* OH-terminated amorphous InGaZnO4 (6.9 OH nm⁻²), In atom (in C2H7InNO; bonded to O and N, and to 2 O of the surface) of the adsorbed product of the step O-In(NMe2)2* + H2O → O-In(NMe2)(OH)* + HNMe2 (earlier: In(NMe2)3 monomer binds at O-H and loses NMe2 as HNMe2), adsorbed at a surface density of 0.86 × 10¹⁴ per cm²: PBEsol ΔSCF on r²SCAN+rVV10 geometries (remark: its lab check passed, but had no case like this; one small patch, and a learned potential made the glass; the surface is metastable, as it has a lower form; the product may have lower forms) E_B(In 3d5/2) − E_B(substrate In 3d5/2) 0.92 eV
* methylated amorphous SiO2 (a model of SiOCH), with 2.8 Si-CH3 and 1.4 OH per nm², (2,4-dimethylpentadienyl)(ethylcyclopentadienyl)ruthenium adsorbed on a full inhibitor layer of bis(dimethylamino)dimethylsilane (bound by SiMe2(NMe2)2 + H* → SiC4H12N* + C2H7N; 0.7 per nm²), 1.45 nm² cell: ωB97M-V//r²SCAN+rVV10 (remark: not checked against measurements; one patch of a glass that a learned potential made; the slab may have a lower form) adsorption energy for molecular (undissociated) adsorption, negative if favorable -0.85 eV